Calculated properties

formula	symmetry	case	theory	remark	result
Hf4TaSe10	P-1	Ti substituting for Hf (site 1 of 2), 1 in 8	r2SCAN+D3(BJ)	-	lattice constant a 3.672 Å; lattice constant b 8.879 Å; lattice constant c 11.54 Å; mean distance from the doped site to its 6 nearest neighbours 2.588 Å; change in volume per atom -1.404 %
ZrTa2C3	C2/c	-	r2SCAN	-	lattice constant a 5.562 Å; lattice constant b 9.624 Å; lattice constant c 5.550 Å
InBiO2	R-3m, rhombohedral	-	r2SCAN	-	lattice constant a 3.350 Å; lattice constant c 20.72 Å; density 8.800 g/cm³; mean distance to the nearest neighbour 2.254 Å; shortest distance between two atoms 2.212 Å
Ba2SrIn	P4/mmm, tetragonal	-	r2SCAN	doubtful: the k-mesh, or the interpolation on it, may be too coarse	lattice constant a 4.334 Å; lattice constant c 10.73 Å
MgZn2S3	Imm2	-	HSE06	-	lattice constant a 3.887 Å; lattice constant b 11.68 Å; lattice constant c 5.510 Å; density 3.337 g/cm³; mean distance to the nearest neighbour 2.364 Å; shortest distance between two atoms 2.351 Å
La3YIn4	P4/mmm, tetragonal	Cd incorporated on the In sublattice (8-fold site), 1 in every 16 substituted	r2SCAN	-	lattice constant a 3.882 Å; lattice constant c 15.81 Å; mean distance from the doped site to its 8 nearest neighbours 3.418 Å; change in volume per atom -0.139 %
LaCO	C2/m, monoclinic	Gd incorporated on the La sublattice, 1 in every 8 substituted	PBEsol	-	lattice constant a 6.975 Å; lattice constant b 3.939 Å; lattice constant c 7.222 Å; mean distance from the doped site to its 4 nearest neighbours 2.316 Å; change in volume per atom -1.856 %
LaPdGa	P31m, trigonal	In incorporated on the Ga sublattice, 1 in every 9 substituted	r2SCAN	-	lattice constant a 7.337 Å; lattice constant c 4.245 Å; mean distance from the doped site to its 6 nearest neighbours 2.897 Å; change in volume per atom 1.287 %